Calculated properties

Ta-Ni-Pd compound TaNiPd2 [I4/mmm] by DFT (r2SCAN) → mean atoms-in-molecules (AIM) charge on Ta 1.51 e, mean atoms-in-molecules (AIM) charge on Ni -0.27 e, mean atoms-in-molecules (AIM) charge on Pd -0.62 e
nickel titanium tin sulfide (NiTiSnS3) [P21/m] by DFT (r2SCAN) → ratio of bulk modulus to shear modulus 1.80, P-wave velocity VP 3.56 km/s, shear sound velocity 2.01 km/s, average speed of sound 2.24 km/s, Debye characteristic temperature 250 K, minimum lattice thermal conductivity κ_min 0.59 W/(m K)
PbHgBr2 [R-3m] by r2SCAN+rVV10 → heat of formation -0.66 eV per atom
NaAs4O6Br [Pnma] by r2SCAN+rVV10 → hole density-of-states effective mass 2.7 m_0, Nv at 300 K 1.1e+20 per cm³, energy offset between the first and second valence bands 0.00 eV
AgVO3·H2O [Pnma] by r2SCAN+rVV10 → calculated rate of change of the minimum vertical gap with the natural logarithm of volume 0.29 eV, K 21.9 GPa
tin fluoride (SnF4) [P21/c] by r2SCAN+rVV10 → mean atoms-in-molecules (AIM) charge on Sn 2.84 e, mean atoms-in-molecules (AIM) charge on F -0.71 e
FeP2TeO8 [P-1] by r2SCAN+U → cell volume per atom 14.1 A^3/atom
Lu-Rh-Cd compound Lu2Rh3Cd [P-3m1] by DFT (r2SCAN) → unscreened Drude ħω_p 4.49 eV, lowest bare plasma energy over all polarisations 4.24 eV, lowest plasmon energy ħω_pl 12.83 eV, −ε1/ε2 at 633 nm 0.29, percentage of solar radiation absorbed by an opaque slab 42 %, T_lum (film thickness 10 nm) 32 %
FePuF5 [C2/c] by hybrid DFT (HSE06) → largest unsigned sphere-projected magnetic moment among plutonium sites 4.37 μB, largest unsigned sphere-projected magnetic moment among iron sites 3.44 μB
Y-Co-Sn compound Y3Co6Sn5 [Immm] by DFT (r2SCAN) → number of electrons in occupied 4d states per Y atom 2.2, normalized first moment of the occupied Y 4d projected density of states about EF -2.51 eV, number of electrons in occupied 3d states per Co atom 7.8, normalized first moment of the occupied Co 3d projected density of states about EF -2.23 eV, number of electrons in occupied 5s states per Sn atom 1.4, normalized first moment of the occupied Sn 5s projected density of states about EF -7.99 eV
Ca-Rh-Al compound CaRh2Al8 [Pbam] by DFT (r2SCAN) → electric field gradient Vzz at Ca -1.58 ×10²¹ V/m², EFG asymmetry (Ca) 0.68, size of the Ca NMR quadrupolar coupling CQ 1.56 MHz, maximum calcium nuclear quadrupole resonance (NQR) frequency 0.317 MHz
K2(OH)Br [P21/m] by DFT (r2SCAN) → elastic modulus c11 29.1 GPa, elastic modulus c12 8.8 GPa, elastic modulus c13 10.2 GPa, elastic modulus c22 39.8 GPa, elastic modulus c23 16.5 GPa, elastic modulus c33 33.6 GPa
lanthanum iridium boride (LaIr4B4) [P42/n], recoil-free γ-ray resonance absorption by iridium-193 by DFT (r2SCAN) → iridium isomer shift referenced to metallic iridium 0.09 mm/s
calcium palladium silicide (Ca3PdSi3) [C2/m] by DFT (r2SCAN) → imaginary part of the interband dielectric function at 0.5 eV 28, imaginary part of the interband dielectric function at 0.75 eV 18, imaginary part of the interband dielectric function at 1 eV 13, imaginary part of the interband dielectric function at 1.25 eV 13, imaginary part of the interband dielectric function at 1.5 eV 11, imaginary part of the interband dielectric function at 2 eV 12
Y-Sc-Zn-In compound YScZnIn [F-43m] by DFT (r2SCAN) → modulus of elasticity in shear 37.1 GPa, tensile modulus 94.7 GPa, Poisson's ratio σ 0.27, crystallographic density Dx 5.77 g/cm³, K 70.2 GPa, AU 2.0
cesium silver plutonium bromide (Cs2AgPuBr6) [Fm-3m] by hybrid DFT (HSE06) → calculated VBM–CBM gap 3.09 eV